With r²SCAN+rVV10, we obtain for BiSnNb2S4(100) (P2_1/c, no. 14) a surface energy per unit area of 0.21 J/m².

With r²SCAN, we obtain for Hf11Al3B16 (P-3m1, no. 164) a net magnetic moment μ of 0.00 μ_B/atom.

With r²SCAN+rVV10, we obtain for Hf5Pt2Cu3In3Sn2 (P63mc) an enthalpy of formation of -0.50 eV per atom.

Calculations on Cs2Cd3S4 (Ibam, no. 72) with r²SCAN+rVV10 yield a bulk elastic modulus of 28 GPa.